Computed values

With DFT (r2SCAN), we obtain for an O atom (bonded to 1 Ga and 2 Zn; to 1 Ga and 3 Zn without the defect; 3.16 Å from the defect) at interstitial H (charge -1; as a hydroxyl; nearest metals Ga at 2.3 Å, Zn at 2.3 Å, Zn at 2.4 Å, Zn at 2.6 Å and Zn at 2.7 Å) in amorphous oxide of Ga and Zn in the atomic ratio 1:2 (remark: such values missed their lab check; a learned potential made the glass; metals trap two of the electrons, and in HSE06 such forms are almost never as stable as charge +1; includes a lasting rearrangement of the glass) a C_Q (e²qQ/h) of ¹⁷O of 5.37 MHz and an electric-field-gradient (EFG) asymmetry η of 0.54.
Calculations on an O atom (bonded to 3 In and 1 Ga; 3.41 Å from the defect) at interstitial H (charge +1; as a hydroxyl; nearest metals In at 2.6 Å, In at 2.6 Å, Ga at 2.7 Å, In at 3.1 Å and Zn at 3.2 Å) in amorphous oxide with a metal composition of In:Ga:Zn = 10:1:1 with HSE06 on r²SCAN geometries (remark: such values missed their lab check; a learned potential made the glass) yield a C_Q (e²qQ/h) of ¹⁷O of 2.31 MHz.
Calculations on an O atom (bonded to 2 Ga and 1 Zn; to 2 Ga and 2 Zn without the defect; 2.92 Å from the defect) at an O vacancy holding one H (charge +1; as H on metal; the missing O was bonded to 2 Ga and 1 Zn; nearest metals Ga at 1.8 Å, Zn at 2.2 Å, Ga at 2.8 Å, Ga at 3.1 Å and Ga at 3.3 Å) in amorphous oxide of Ga and Zn in the atomic ratio 2:1 with LAK on r²SCAN geometries (remark: such values missed their lab check; a learned potential made the glass) yield a C_Q (e²qQ/h) of ¹⁷O of 4.82 MHz.
Calculations on an O atom (bonded to 3 In and 1 Ga; 2.72 Å from the defect) at an O vacancy (charge +2; the missing O was bonded to 3 In and 1 Ga; nearest metals Ga at 2.0 Å, In at 2.3 Å, In at 2.5 Å, In at 2.7 Å and In at 3.3 Å) in amorphous oxide of In and Ga in the atomic ratio 1:1 with LAK on r²SCAN geometries (remark: such values missed their lab check; a learned potential made the glass) yield a C_Q (e²qQ/h) of ¹⁷O of 1.50 MHz.
With HSE06 on r²SCAN geometries, we obtain for an O atom (neighbours Ga at 1.94 Å (which has 5 O), In at 2.07 Å (5 O), In at 2.09 Å (5 O); 2.44 Å from the defect) at interstitial H (charge -1; as H on metal; nearest metals In at 1.8 Å, In at 2.3 Å, In at 2.4 Å, Zn at 2.7 Å and In at 3.4 Å) in amorphous oxide with a metal composition of In:Ga:Zn = 5:1:3 (remark: such values missed their lab check; a learned potential made the glass; usually not the lowest form at this charge; includes a lasting rearrangement of the glass) a C_Q (e²qQ/h) of ¹⁷O of 4.66 MHz and an electric-field-gradient (EFG) asymmetry η of 0.12.
With r²SCAN with semicore states, we obtain for an O atom (bonded to 2 In and 2 Zn at 2.00 to 2.21 Å) in underdense amorphous InGaZnO<sub>4</sub> of density 5.53 g/cm³ (defect-free, quenched sample 6) (remark: such values missed their lab check; a learned potential made the glass) a C_Q (e²qQ/h) of ¹⁷O of 2.28 MHz.
With HSE06 on r²SCAN geometries, we obtain for an O atom (bonded to 3 Ga and 1 Zn; 3.14 Å from the defect) at an O vacancy holding one H (charge +1; as H on metal; the missing O was bonded to 1 Ga and 3 Zn; nearest metals Zn at 1.8 Å, Zn at 1.9 Å, Zn at 2.3 Å, Ga at 2.8 Å and Zn at 3.3 Å) in amorphous oxide with a metal composition of In:Ga:Zn = 1:3:6 (remark: such values missed their lab check; a learned potential made the glass) a C_Q (e²qQ/h) of ¹⁷O of 1.66 MHz.
With DFT (r2SCAN), we obtain for an O atom (bonded to 3 Ga; 3.63 Å from the defect) at interstitial H (charge -1; as a hydroxyl; nearest metals Ga at 2.2 Å, Ga at 2.7 Å, Ga at 3.0 Å, Ga at 3.2 Å and Ga at 3.3 Å) in Ga<sub>2</sub>O<sub>3</sub> (amorphous) (remark: such values missed their lab check; a learned potential made the glass; metals trap two of the electrons, and in HSE06 such forms are almost never as stable as charge +1; includes a lasting rearrangement of the glass) a C_Q (e²qQ/h) of ¹⁷O of 3.19 MHz and an electric-field-gradient (EFG) asymmetry η of 0.31.
Calculations on an O atom (bonded to 1 In and 3 Zn; 3.84 Å from the defect) at an O vacancy (charge +2; the missing O was bonded to 1 In, 1 Ga and 2 Zn; nearest metals Zn at 2.0 Å, Zn at 2.3 Å, In at 2.6 Å, Ga at 2.6 Å and In at 3.3 Å) in amorphous In-Ga-Zn oxide (In:Ga:Zn = 3:1:2) with DFT (r2SCAN) (remark: such values missed their lab check; a learned potential made the glass; the sign means little, as η is near 1) yield a C_Q (e²qQ/h) of ¹⁷O of 2.07 MHz and an electric-field-gradient (EFG) asymmetry η of 0.93.
Calculations on an O atom (bonded to 4 In; 3.36 Å from the defect) at an O vacancy holding one H (charge +1; as H on metal; the missing O was bonded to 3 In; nearest metals In at 2.0 Å, In at 2.2 Å, In at 2.5 Å, In at 3.2 Å and In at 3.7 Å) in In<sub>2</sub>O<sub>3</sub> (amorphous) with DFT (r2SCAN) (remark: such values missed their lab check; a learned potential made the glass) yield a C_Q (e²qQ/h) of ¹⁷O of -1.90 MHz and an electric-field-gradient (EFG) asymmetry η of 0.60.
Calculations on an O atom (bonded to 2 In and 2 Zn; 3.67 Å from the defect) (the higher in coupling of 2 such) at interstitial H (charge -1; as H on metal; nearest metals Zn at 1.6 Å, In at 2.0 Å, Zn at 2.8 Å, Zn at 3.5 Å and Zn at 3.6 Å) in amorphous oxide with a metal composition of In:Ga:Zn = 2:1:2 with HSE06 on r²SCAN geometries (remark: such values missed their lab check; a learned potential made the glass; usually not the lowest form at this charge) yield a C_Q (e²qQ/h) of ¹⁷O of 3.67 MHz.
Calculations on an O atom (bonded to 2 In and 1 Zn; to 2 In and 2 Zn without the defect; 2.74 Å from the defect) at an O vacancy (charge +2; the missing O was bonded to 2 In and 1 Zn; nearest metals Zn at 2.1 Å, In at 2.4 Å, In at 2.4 Å, Zn at 3.0 Å and In at 3.3 Å) in amorphous oxide with a metal composition of In:Ga:Zn = 5:1:6 with LAK on r²SCAN geometries (remark: such values missed their lab check; a learned potential made the glass; includes a lasting rearrangement of the glass) yield a C_Q (e²qQ/h) of ¹⁷O of 4.36 MHz.
With HSE06 on r²SCAN geometries, we obtain for an O atom (of a hydroxyl; neighbours In at 2.16 Å (which has 5 O), In at 2.24 Å (6 O), In at 2.30 Å (6 O); H at 1.020 Å; 1.02 Å from the defect) at interstitial H (charge +1; as a hydroxyl; nearest metals In at 2.3 Å, In at 2.6 Å, In at 2.7 Å, In at 2.7 Å and Ga at 3.0 Å) in amorphous oxide with a metal composition of In:Ga:Zn = 2:2:1 (remark: such values missed their lab check; a learned potential made the glass; includes a lasting rearrangement of the glass; the sign means little, as η is near 1) a C_Q (e²qQ/h) of ¹⁷O of 2.83 MHz and an electric-field-gradient (EFG) asymmetry η of 0.66.
With LAK on r²SCAN geometries, we obtain for an O atom (bonded to 3 In and 1 Zn at 1.88 to 2.48 Å) in amorphous In-Ga-Zn oxide (In:Ga:Zn = 1:1:2) (defect-free, quenched sample 2) (remark: such values missed their lab check; a learned potential made the glass) a C_Q (e²qQ/h) of ¹⁷O of 3.63 MHz.
With LAK on r²SCAN geometries, we obtain for an O atom (bonded to 4 In; 2.70 Å from the defect) at an O vacancy holding one H (charge +1; as H on metal; the missing O was bonded to 3 In and 1 Zn; nearest metals In at 1.9 Å, In at 2.5 Å, Zn at 2.6 Å, In at 2.7 Å and In at 3.3 Å) in amorphous In-Ga-Zn oxide (In:Ga:Zn = 2:1:1) (remark: such values missed their lab check; a learned potential made the glass; includes a lasting rearrangement of the glass) a C_Q (e²qQ/h) of ¹⁷O of -1.88 MHz.
With DFT (r2SCAN), we obtain for an O atom (bonded to 1 In, 1 Ga and 1 Zn; 3.66 Å from the defect) at interstitial H (charge +1; as a hydroxyl; nearest metals Ga at 2.4 Å, In at 2.6 Å, In at 2.9 Å, In at 2.9 Å and In at 3.1 Å) in amorphous In-Ga-Zn oxide (In:Ga:Zn = 3:2:1) (remark: such values missed their lab check; a learned potential made the glass; includes a lasting rearrangement of the glass) a C_Q (e²qQ/h) of ¹⁷O of 5.38 MHz and an electric-field-gradient (EFG) asymmetry η of 0.57.
Calculations on an O atom (bonded to 1 In and 3 Zn at 1.94 to 2.17 Å) in amorphous oxide of In and Zn in the atomic ratio 1:5 (defect-free, quenched sample 2) with HSE06 on r²SCAN geometries (remark: such values missed their lab check; a learned potential made the glass) yield a C_Q (e²qQ/h) of ¹⁷O of -1.19 MHz.
With HSE06 on r²SCAN geometries, we obtain for an O atom (bonded to 3 In; 3.18 Å from the defect) at an O vacancy holding one H (charge -1; as H on metal; the missing O was bonded to 3 In; nearest metals In at 1.4 Å, In at 2.1 Å, In at 2.3 Å, Zn at 2.9 Å and Zn at 3.3 Å) in amorphous In-Ga-Zn oxide (In:Ga:Zn = 4:2:3) (remark: such values missed their lab check; a learned potential made the glass; it may ionize in a larger cell; metals trap two of the electrons, and in HSE06 such forms are almost never as stable as charge +1; the sign means little, as η is near 1) a C_Q (e²qQ/h) of ¹⁷O of -3.97 MHz.
With DFT (r2SCAN), we obtain for an O atom (neighbours Ga at 1.89 Å (which has 4 O), Zn at 1.96 Å (4 O), Zn at 2.04 Å (4 O), Zn at 2.09 Å (5 O); 2.46 Å from the defect) at an O vacancy (charge +2; the missing O was bonded to 1 In and 3 Zn; nearest metals Zn at 2.0 Å, Zn at 2.3 Å, In at 2.4 Å, Zn at 2.6 Å and Zn at 3.3 Å) in amorphous oxide with a metal composition of In:Ga:Zn = 1:1:4 (remark: such values missed their lab check; a learned potential made the glass; the sign means little, as η is near 1) a C_Q (e²qQ/h) of ¹⁷O of -2.95 MHz and an electric-field-gradient (EFG) asymmetry η of 0.86.
With DFT (r2SCAN), we obtain for an O atom (bonded to 2 In and 1 Ga; 2.55 Å from the defect) at an O vacancy holding two H (charge 0; as two H on metals; the missing O was bonded to 1 In, 1 Ga and 2 Zn; nearest metals Ga at 1.9 Å, Zn at 2.1 Å, Zn at 2.1 Å, In at 2.4 Å and Zn at 3.3 Å) in amorphous In-Ga-Zn oxide (In:Ga:Zn = 2:1:3) (remark: such values missed their lab check; a learned potential made the glass) a C_Q (e²qQ/h) of ¹⁷O of 4.92 MHz and an electric-field-gradient (EFG) asymmetry η of 0.80.
Calculations on an O atom (bonded to 1 In and 3 Zn; 3.06 Å from the defect) at an O vacancy holding one H (charge +1; as H on metal; the missing O was bonded to 3 In and 1 Zn; nearest metals Zn at 2.0 Å, In at 2.1 Å, In at 2.2 Å, In at 2.7 Å and Zn at 2.8 Å) in amorphous In-Zn oxide (In:Zn = 1:3) with LAK on r²SCAN geometries (remark: such values missed their lab check; a learned potential made the glass; the sign means little, as η is near 1) yield a C_Q (e²qQ/h) of ¹⁷O of 2.78 MHz.
Calculations on an O atom (bonded to 3 In at 2.10 to 2.17 Å) in amorphous oxide of In and Zn in the atomic ratio 5:1 (defect-free, quenched sample 2) with LAK on r²SCAN geometries (remark: such values missed their lab check; a learned potential made the glass) yield a C_Q (e²qQ/h) of ¹⁷O of 5.58 MHz.
Calculations on an O atom (bonded to 1 Ga and 2 Zn at 1.79 to 2.01 Å) in amorphous oxide with a metal composition of In:Ga:Zn = 1:3:2 (defect-free, quenched sample 1) with r²SCAN with semicore states (remark: such values missed their lab check; a learned potential made the glass) yield a C_Q (e²qQ/h) of ¹⁷O of 3.49 MHz.
Calculations on an O atom (bonded to 3 Ga; 3.55 Å from the defect) at interstitial H (charge +1; as a hydroxyl; nearest metals Ga at 2.4 Å, Ga at 2.5 Å, In at 2.7 Å, Ga at 2.8 Å and Ga at 3.0 Å) in amorphous oxide of In and Ga in the atomic ratio 1:5 with DFT (r2SCAN) (remark: such values missed their lab check; a learned potential made the glass) yield a C_Q (e²qQ/h) of ¹⁷O of 4.91 MHz and an electric-field-gradient (EFG) asymmetry η of 0.45.
With r²SCAN with semicore states, we obtain for an O atom (bonded to 2 In and 1 Zn at 1.93 to 2.13 Å) in amorphous oxide of In and Zn in the atomic ratio 1:1 (defect-free, quenched sample 1) (remark: such values missed their lab check; a learned potential made the glass) a C_Q (e²qQ/h) of ¹⁷O of 4.00 MHz.
With DFT (r2SCAN), we obtain for an O atom (bonded to 3 In; 2.33 Å from the defect) at interstitial H (charge +1; as a hydroxyl; nearest metals In at 2.4 Å, Ga at 2.7 Å, In at 2.7 Å, In at 2.8 Å and In at 2.9 Å) in amorphous oxide of In and Ga in the atomic ratio 3:1 (remark: such values missed their lab check; a learned potential made the glass) a C_Q (e²qQ/h) of ¹⁷O of 4.58 MHz and an electric-field-gradient (EFG) asymmetry η of 0.25.
With LAK on r²SCAN geometries, we obtain for an O atom (bonded to 2 Ga and 1 Zn at 1.84 to 1.92 Å) in amorphous oxide with a metal composition of In:Ga:Zn = 2:3:1 (defect-free, quenched sample 2) (remark: such values missed their lab check; a learned potential made the glass) a C_Q (e²qQ/h) of ¹⁷O of 4.75 MHz.
With HSE06 on r²SCAN geometries, we obtain for an O atom (bonded to 2 In and 1 Zn; 3.13 Å from the defect) at an O vacancy holding one H (charge -1; as H on metal; the missing O was bonded to 3 In and 1 Zn; nearest metals Ga at 1.7 Å, In at 1.7 Å, In at 2.5 Å, In at 2.9 Å and Zn at 3.2 Å) in amorphous In-Ga-Zn oxide (In:Ga:Zn = 4:1:1) (remark: such values missed their lab check; a learned potential made the glass; metals trap two of the electrons, and in HSE06 such forms are almost never as stable as charge +1) a C_Q (e²qQ/h) of ¹⁷O of 5.36 MHz.
With HSE06 on r²SCAN geometries, we obtain for an O atom (bonded to 2 Ga and 1 Zn; 2.76 Å from the defect) at interstitial H (charge -1; as H on metal; nearest metals Zn at 1.7 Å, Zn at 1.9 Å, Ga at 2.4 Å, Ga at 3.2 Å and Zn at 3.3 Å) in amorphous oxide of Ga and Zn in the atomic ratio 1:1 (remark: such values missed their lab check; a learned potential made the glass; usually not the lowest form at this charge) a C_Q (e²qQ/h) of ¹⁷O of 5.12 MHz.